Simulation summary

HgAl$_{2}$Te$_{4}$ (I$\bar{4}$) / G0W0 with spin-orbit coupling / computed VBM–CBM gap 2.04 eV
AgZn$_{2}$AlSe$_{4}$ (I$\bar{4}$2m) / HSE / computed VBM–CBM gap 2.26 eV
Sr$_{3}$Al$_{2}$O$_{6}$ (tristrontium aluminate) (R$\bar{3}$m) / r²SCAN / computed VBM–CBM gap 3.98 eV [measured: Sr3Al2O6 (Pa-3): band gap = 6.3 eV]
Pb$_{3}$Ga$_{3}$SbSi$_{2}$O$_{14}$ (P321) / HSE / computed VBM–CBM gap 4.20 eV
NaMgAs (P4/nmm), start: r²SCAN / GW (G0W0@r²SCAN) / computed VBM–CBM gap 2.30 eV
Ba$_{3}$Ir(CN)$_{3}$ (P6$_{3}$/m) / G0W0 with spin-orbit coupling / computed VBM–CBM gap 1.50 eV
β-magnesium diphosphate (C2/m) / HSE / computed VBM–CBM gap 7.54 eV
AgCu$_{6}$VMo$_{5}$O$_{24}$ (P1) / r²SCAN+U / computed VBM–CBM gap 0.66 eV